DFT results

| Crystal | Space group | Case | Method | Work function [eV] |
|---|---|---|---|---|
| 1T-tantalum carbosulfide | P$\bar{3}$m1 | two-dimensional (2D) nanosheet, 3 layers | TM | 5.4 |